Computed values

compound & case & functional & remark & solute segregation energy, referenced to a substitutional site in bulk Ru (negative values favour segregation) [eV] \\
\hline
hcp-Ru STGB (11$\bar{2}$4)[1$\bar{1}$00] with Ag solute & substituting for Ru 1.2 Å from the boundary plane, one solute atom per 0.65 nm² & r2SCAN & this method missed its lab check & -0.21 \\